Calculated properties

Task: estimate the PBEsol+DMFT result for TiNbO4 (space group I41md).
Answer: maximum PM-phase persistent d-shell moment 0.289 μ_B, maximum equal-time d-shell moment 1.432 μ_B and QP mass enhancement 1.326